Calculated properties

Compound; System; Functional; Remark; Result
amorphous In-Ga-Zn oxide (In:Ga:Zn = 5:1:3); "O atom (bonded to 3 In and 1 Zn; 3.13 Å from the defect) at interstitial H (charge -1; as a hydroxyl; nearest metals In at 2.5 Å, In at 2.5 Å, Zn at 2.5 Å, In at 2.6 Å and In at 2.7 Å)"; HSE06 on r2SCAN geometries; "such values missed their lab check; a learned potential made the glass; it may ionize in a larger cell; metals trap two of the electrons, and in HSE06 such forms are almost never as stable as charge +1; includes a lasting rearrangement of the glass"; oxygen-17 quadrupolar coupling C_Q 2.07 MHz
amorphous In-Ga-Zn-O (In:Ga:Zn = 3:2:1); "O atom (bonded to 3 In and 1 Ga; 2.31 Å from the defect) at interstitial H (charge +1; as a hydroxyl; nearest metals Ga at 2.4 Å, In at 2.5 Å, In at 2.8 Å, In at 2.9 Å and In at 3.0 Å)"; r2SCAN meta-GGA; "such values missed their lab check; a learned potential made the glass"; "oxygen-17 quadrupolar coupling C_Q 4.18 MHz; EFG tensor asymmetry 0.33"
amorphous In-Ga-Zn-O (In:Ga:Zn = 3:1:1); "O atom (bonded to 2 In and 2 Zn; 2.97 Å from the defect) at an O vacancy holding one H (charge +1; as H on metal; the missing O was bonded to 3 In and 1 Zn; nearest metals In at 2.1 Å, In at 2.2 Å, Zn at 2.6 Å, In at 2.7 Å and Zn at 2.9 Å)"; r2SCAN meta-GGA; "such values missed their lab check; a learned potential made the glass"; "oxygen-17 quadrupolar coupling C_Q 3.24 MHz; EFG tensor asymmetry 0.70"
amorphous InZnO_x (In/Zn = 5/1); "O atom (bonded to 3 In and 1 Zn; 2.92 Å from the defect) at an O vacancy with one H 2.8 Å away (charge -1; as H on metal; the missing O was bonded to 2 In and 1 Zn; the metals nearest to the vacant site are In at 1.8 Å, Zn at 1.9 Å, In at 2.5 Å, Zn at 2.7 Å and In at 3.6 Å)"; r2SCAN meta-GGA; "such values missed their lab check; a learned potential made the glass; it may ionize in a larger cell; metals trap two of the electrons, and in HSE06 such forms are almost never as stable as charge +1"; "oxygen-17 quadrupolar coupling C_Q -2.54 MHz; EFG tensor asymmetry 0.74"
amorphous InGaO_x (In/Ga = 1/1); "O atom (bonded to 2 In and 2 Ga; 2.87 Å from the defect) at an O vacancy with one H 2.6 Å away (charge -1; as H on metal; the missing O was bonded to 2 In and 1 Ga; the metals nearest to the vacant site are Ga at 1.6 Å, In at 1.9 Å, In at 2.0 Å, Ga at 3.6 Å and In at 3.7 Å)"; r2SCAN meta-GGA; "such values missed their lab check; a learned potential made the glass; metals trap two of the electrons, and in HSE06 such forms are almost never as stable as charge +1"; "oxygen-17 quadrupolar coupling C_Q 3.53 MHz; EFG tensor asymmetry 0.33"
amorphous In-Ga-Zn-O (In:Ga:Zn = 1:4:1); "O atom (bonded to 1 In and 2 Ga; 3.98 Å from the defect) at interstitial H (charge -1; as H on metal; nearest metals In at 1.8 Å, In at 3.0 Å, Ga at 3.1 Å, Ga at 3.2 Å and Ga at 3.2 Å)"; HSE06 on r2SCAN geometries; "such values missed their lab check; a learned potential made the glass; usually not the lowest form at this charge; includes a lasting rearrangement of the glass"; oxygen-17 quadrupolar coupling C_Q 6.90 MHz
amorphous InZnO_x (In/Zn = 2/1); "O atom (of a hydroxyl; neighbours In at 2.25 Å (which has 6 O), In at 2.26 Å (5 O), In at 2.39 Å (6 O); H at 0.988 Å; 0.99 Å from the defect) at interstitial H (charge -1; as a hydroxyl; nearest metals In at 2.6 Å, In at 2.8 Å, In at 2.8 Å, In at 2.8 Å and In at 3.2 Å)"; LAK on r2SCAN geometries; "such values missed their lab check; a learned potential made the glass; it may ionize in a larger cell; metals trap two of the electrons, and in HSE06 such forms are almost never as stable as charge +1; includes a lasting rearrangement of the glass"; "oxygen-17 quadrupolar coupling C_Q -4.68 MHz; EFG tensor asymmetry 0.27"
In2O3 (amorphous); O atom (bonded to 4 In at 2.15 to 2.28 Å), no defects, quench #5; HSE06 on r2SCAN geometries; "such values missed their lab check; a learned potential made the glass"; oxygen-17 quadrupolar coupling C_Q 3.36 MHz
amorphous GaZnO_x (Ga/Zn = 5/1); "O atom (bonded to 3 Ga; 3.29 Å from the defect) at an O vacancy holding one H (charge +1; as H on metal; the missing O was bonded to 3 Ga; nearest metals Ga at 1.8 Å, Ga at 2.1 Å, Ga at 2.9 Å, Ga at 3.1 Å and Ga at 3.7 Å)"; LAK on r2SCAN geometries; "such values missed their lab check; a learned potential made the glass; includes a lasting rearrangement of the glass"; oxygen-17 quadrupolar coupling C_Q 5.84 MHz
amorphous In-Ga-Zn oxide (In:Ga:Zn = 1:1:2); O atom (bonded to 2 In and 1 Zn at 1.97 to 2.16 Å), defect-free, quenched sample 8; HSE06 on r2SCAN geometries; "such values missed their lab check; a learned potential made the glass"; oxygen-17 quadrupolar coupling C_Q 3.99 MHz
amorphous InGaO_x (In/Ga = 1/5); "O atom (bonded to 3 Ga; 2.88 Å from the defect) (the higher in coupling of 2 such) at an O vacancy holding two H (charge 0; as two H on metals; the missing O was bonded to 3 Ga; nearest metals Ga at 1.9 Å, Ga at 1.9 Å, Ga at 2.1 Å, Ga at 3.1 Å and Ga at 3.6 Å)"; HSE06 on r2SCAN geometries; "such values missed their lab check; a learned potential made the glass"; oxygen-17 quadrupolar coupling C_Q 6.20 MHz
amorphous In-Ga-Zn-O (In:Ga:Zn = 2:3:1); "O atom (bonded to 1 In and 3 Ga; 3.23 Å from the defect) at interstitial H (charge +1; as a hydroxyl; nearest metals Ga at 2.6 Å, Ga at 2.6 Å, In at 2.7 Å, Zn at 2.8 Å and Ga at 2.8 Å)"; HSE06 on r2SCAN geometries; "such values missed their lab check; a learned potential made the glass; includes a lasting rearrangement of the glass"; oxygen-17 quadrupolar coupling C_Q -3.48 MHz
amorphous GaZnO_x (Ga/Zn = 1/5); "O atom (bonded to 3 Ga; 2.72 Å from the defect) at an O vacancy (charge +2; the missing O was bonded to 2 Ga and 1 Zn; nearest metals Zn at 2.3 Å, Ga at 2.9 Å, Ga at 2.9 Å, Zn at 3.0 Å and Zn at 3.2 Å)"; LAK on r2SCAN geometries; "such values missed their lab check; a learned potential made the glass; includes a lasting rearrangement of the glass"; oxygen-17 quadrupolar coupling C_Q 5.29 MHz
amorphous GaZnO_x (Ga/Zn = 2/1); O atom (bonded to 3 Ga at 1.78 to 1.96 Å), no defects, quench #8; HSE06 on r2SCAN geometries; "such values missed their lab check; a learned potential made the glass"; oxygen-17 quadrupolar coupling C_Q 5.11 MHz
amorphous In-Ga-Zn-O (In:Ga:Zn = 10:1:1); "O atom (bonded to 3 In and 1 Zn; 2.58 Å from the defect) at an O vacancy (charge +2; the missing O was bonded to 4 In; nearest metals In at 2.1 Å, In at 2.2 Å, In at 2.5 Å, In at 2.6 Å and Zn at 3.4 Å)"; r2SCAN meta-GGA; "such values missed their lab check; a learned potential made the glass; the sign means little, as η is near 1"; "oxygen-17 quadrupolar coupling C_Q 2.53 MHz; EFG tensor asymmetry 1"
amorphous InGaO_x (In/Ga = 3/1); "O atom (bonded to 2 In and 1 Ga; 3.80 Å from the defect) at interstitial H (charge -1; as a hydroxyl; nearest metals Ga at 2.4 Å, In at 2.4 Å, In at 2.5 Å, In at 2.7 Å and In at 3.5 Å)"; LAK on r2SCAN geometries; "such values missed their lab check; a learned potential made the glass; metals trap two of the electrons, and in HSE06 such forms are almost never as stable as charge +1; includes a lasting rearrangement of the glass"; oxygen-17 quadrupolar coupling C_Q 4.89 MHz
amorphous GaZnO_x (Ga/Zn = 1/1); "O atom (bonded to 1 Ga and 2 Zn; 3.42 Å from the defect) at interstitial H (charge -1; as H on metal; nearest metals Zn at 1.6 Å, Zn at 1.7 Å, Ga at 3.2 Å, Ga at 3.2 Å and Ga at 3.5 Å)"; HSE06 on r2SCAN geometries; "such values missed their lab check; a learned potential made the glass; usually not the lowest form at this charge; includes a lasting rearrangement of the glass"; oxygen-17 quadrupolar coupling C_Q 6.01 MHz
amorphous GaZnO_x (Ga/Zn = 1/2); "O atom (bonded to 1 Ga and 3 Zn; 2.43 Å from the defect) at an O vacancy holding one H (charge -1; as H on metal; the missing O was bonded to 1 Ga and 3 Zn; nearest metals Zn at 1.8 Å, Zn at 1.9 Å, Ga at 2.3 Å, Zn at 2.4 Å and Zn at 3.3 Å)"; LAK on r2SCAN geometries; "such values missed their lab check; a learned potential made the glass; metals trap two of the electrons, and in HSE06 such forms are almost never as stable as charge +1; includes a lasting rearrangement of the glass"; oxygen-17 quadrupolar coupling C_Q -2.84 MHz
amorphous Ga2O3; O atom (bonded to 3 Ga at 1.82 to 2.00 Å) (the 2nd highest in coupling of 3 such), defect-free, quenched sample 8; HSE06 on r2SCAN geometries; "such values missed their lab check; a learned potential made the glass"; oxygen-17 quadrupolar coupling C_Q 4.98 MHz
amorphous In-Ga-Zn-O (In:Ga:Zn = 1:2:1); O atom (bonded to 3 In and 1 Ga at 1.92 to 2.38 Å), no defects, quench #8; HSE06 on r2SCAN geometries; "such values missed their lab check; a learned potential made the glass"; oxygen-17 quadrupolar coupling C_Q 1.64 MHz
amorphous In-Ga-Zn-O (In:Ga:Zn = 3:1:2); "O atom (bonded to 1 In and 3 Zn; 3.48 Å from the defect) at an O vacancy holding one H (charge -1; as H on metal; the missing O was bonded to 1 In, 1 Ga and 2 Zn; nearest metals Ga at 2.0 Å, Zn at 2.1 Å, Zn at 2.1 Å, In at 2.5 Å and Ga at 3.3 Å)"; HSE06 on r2SCAN geometries; "such values missed their lab check; a learned potential made the glass; it may ionize in a larger cell; metals trap two of the electrons, and in HSE06 such forms are almost never as stable as charge +1"; oxygen-17 quadrupolar coupling C_Q -2.60 MHz
amorphous InZnO_x (In/Zn = 1/2); "O atom (bonded to 2 In and 2 Zn; 3.94 Å from the defect) at interstitial H (charge -1; as a hydroxyl; nearest metals Zn at 2.5 Å, Zn at 2.6 Å, Zn at 2.6 Å, In at 2.7 Å and In at 2.7 Å)"; LAK on r2SCAN geometries; "such values missed their lab check; a learned potential made the glass; it may ionize in a larger cell; metals trap two of the electrons, and in HSE06 such forms are almost never as stable as charge +1; includes a lasting rearrangement of the glass"; oxygen-17 quadrupolar coupling C_Q -1.05 MHz
amorphous In-Ga-Zn-O (In:Ga:Zn = 1:3:6); O atom (bonded to 1 Ga and 2 Zn at 1.78 to 2.31 Å), no defects, quench #6; r2SCAN meta-GGA; "such values missed their lab check; a learned potential made the glass; the sign means little, as η is near 1"; "oxygen-17 quadrupolar coupling C_Q 4.36 MHz; EFG tensor asymmetry 0.96"
amorphous In-Ga-Zn-O (In:Ga:Zn = 2:1:3); "O atom (bonded to 1 In and 3 Zn; 3.07 Å from the defect) at an O vacancy holding two H (charge +2; as one H on metal and a hydroxyl; the missing O was bonded to 3 In and 1 Zn; nearest metals In at 2.0 Å, Zn at 2.3 Å, In at 2.4 Å, In at 2.8 Å and Zn at 2.8 Å)"; HSE06 on r2SCAN geometries; "such values missed their lab check; a learned potential made the glass"; oxygen-17 quadrupolar coupling C_Q 2.31 MHz
amorphous In-Ga oxide (In:Ga = 1:2); "O atom (of a hydroxyl; neighbours Ga at 1.88 Å (which has 4 O), In at 2.21 Å (5 O); H at 0.975 Å; 0.97 Å from the defect) at interstitial H (charge -1; as a hydroxyl; nearest metals Ga at 2.4 Å, Ga at 2.5 Å, Ga at 2.8 Å, In at 2.9 Å and In at 3.2 Å)"; r2SCAN meta-GGA; "such values missed their lab check; a learned potential made the glass; metals trap two of the electrons, and in HSE06 such forms are almost never as stable as charge +1; includes a lasting rearrangement of the glass; the sign means little, as η is near 1"; "oxygen-17 quadrupolar coupling C_Q -6.89 MHz; EFG tensor asymmetry 0.97"
amorphous InGaZnO4 (cooled at 3 K/ps); O atom (bonded to 1 In, 1 Ga and 1 Zn at 1.83 to 2.15 Å) (the lower in coupling of 2 such), defect-free, quenched sample 6; r2SCAN meta-GGA; "such values missed their lab check; a learned potential made the glass"; "oxygen-17 quadrupolar coupling C_Q 4.41 MHz; EFG tensor asymmetry 0.16"
amorphous InGaO_x (In/Ga = 2/1); "O atom (neighbours Ga at 1.80 Å (which has 4 O), Ga at 1.82 Å (4 O), In at 2.20 Å (6 O); 2.54 Å from the defect) at an O vacancy (charge +2; the missing O was bonded to 1 In and 2 Ga; nearest metals Ga at 2.6 Å, In at 2.7 Å, In at 2.9 Å, Ga at 2.9 Å and Ga at 3.5 Å)"; r2SCAN meta-GGA; "such values missed their lab check; a learned potential made the glass; includes a lasting rearrangement of the glass"; "oxygen-17 quadrupolar coupling C_Q 5.28 MHz; EFG tensor asymmetry 0.29"
amorphous In-Ga-Zn-O (In:Ga:Zn = 2:1:1); "O atom (bonded to 2 In and 1 Zn; 3.92 Å from the defect) at an O vacancy with one H 2.9 Å away (charge -1; as H on metal; the missing O was bonded to 2 In, 1 Ga and 1 Zn; the metals nearest to the vacant site are Ga at 1.6 Å, In at 1.9 Å, Zn at 2.3 Å, In at 2.3 Å and Zn at 3.0 Å)"; LAK on r2SCAN geometries; "such values missed their lab check; a learned potential made the glass; it may ionize in a larger cell; metals trap two of the electrons, and in HSE06 such forms are almost never as stable as charge +1"; oxygen-17 quadrupolar coupling C_Q 4.95 MHz